DFT results

r2SCAN+rVV10 run on bare MgO(100) surface, surface Mg atom (bonded to 5 O; 2.2 Å below the adsorbate-free surface's top heavy atom) beside reacted SiMe3Cl (split into C3H9Si (on O) and Cl (on Mg)), adsorbed at a surface density of 0.71 × 10¹⁴ per cm² (remark: other products may be lower) finished: smallest bonded Mg–O distance = 2.01 Å, longest Mg–O bond length = 2.07 Å